Task: estimate the a learned potential result for Ga$_{15}$Ge$_{40}$S$_{40}$Sb$_{5}$ glass.
Answer: mass per unit volume 4.014 g/cm^3, number density 41.38 atoms/nm³ and average coordination number Z 3.308

Task: estimate the r²SCAN+rVV10 result for Sb$_{0.6}$Te$_{0.4}$ glass (remark: a learned potential made the glass).
Answer: density (d) 6.004 g/cm^3, Young's modulus 24.0 GPa, average atomic coordination 2.79, average bond distance 2.904 angstrom and ΔE$_{f}$ 0.0497 eV atom⁻¹

Task: estimate the r²SCAN+rVV10 result for Si$_{0.8}$La$_{0.2}$O$_{1.9}$ glass (remark: a learned potential made the glass).
Answer: density (d) 3.153 g/cm^3, Young's modulus 62.4 GPa, average coordination number of the cations 4.50, average bond distance 1.876 angstrom and ΔE$_{f}$ -3.13 eV atom⁻¹

Task: estimate the a learned potential result for Sb$_{8}$Se$_{64.2}$Si$_{19}$Te$_{8.8}$ glass.
Answer: mass per unit volume 3.928 g/cm^3 and number density 30.73 atoms/nm³

Task: estimate the r²SCAN+rVV10 result for amorphous Si61Mg39 oxynitride with 30% N (remark: a learned potential made the glass).
Answer: density (d) 2.829 g/cm^3, Young's modulus 126 GPa, average coordination number of the cations 4.29, average bond distance 1.840 angstrom and ΔE$_{f}$ -2.37 eV atom⁻¹

Q: What does r²SCAN+rVV10 give for amorphous Ge23Sb21S30Te26 (remark: a learned potential made the glass)?
A: The density (d) is 4.805 g/cm^3, the Young's modulus is 24.2 GPa, the average atomic coordination is 2.74, the average bond distance is 2.582 angstrom and the ΔE$_{f}$ is -0.0912 eV atom⁻¹.

Task: estimate the r²SCAN+rVV10 result for Hf$_{0.51}$Ga$_{0.27}$Zr$_{0.15}$Ta$_{0.07}$O$_{1.9}$ glass (remark: a learned potential made the glass).
Answer: density (d) 7.670 g/cm^3, Young's modulus 134 GPa, average coordination number of the cations 5.88, average bond distance 2.058 angstrom and ΔE$_{f}$ -3.23 eV atom⁻¹

Task: estimate the r²SCAN+rVV10 result for Al$_{0.5}$Si$_{0.28}$Y$_{0.22}$O$_{x}$N$_{y}$ glass (N/(N+O) = 0.3) (remark: a learned potential made the glass).
Answer: density (d) 3.641 g/cm^3, Young's modulus 152 GPa, average coordination number of the cations 4.72, average bond distance 1.955 angstrom and ΔE$_{f}$ -2.70 eV atom⁻¹